1. Hf2Zr10AlGaSb4 (Imm2): HSE12 (remark: doubtful: it includes the strain energy of another functional's geometry) energy of mixing from HfZr5GaSb2 and HfZr5AlSb2 in the Amm2 structure 0.197 meV/atom